First-principles data

At the PBEsol on HSE06 geometries level, a hafnium–oxygen divacancy (V(Hf)–V(O)) in ordered Hf0.5Zr0.5O2 (Pc) (polar orthorhombic phase, Hf and Zr in alternate (001) planes, charge -1, spin 1/2, on the O site with 2 Hf and 1 Zr at a mean 2.11 Å, about C1 symmetry, nucleus: Zr with 7 O at 2.04 to 2.29 Å, 2.1 Å from the atom with the most spin) (remark: this charge is never the stable one) shows a quadrupole coupling eQVzz/h of ⁹¹Zr of -26.2 MHz and a net spin on the atom (in its Voronoi cell) of -0.012 electrons.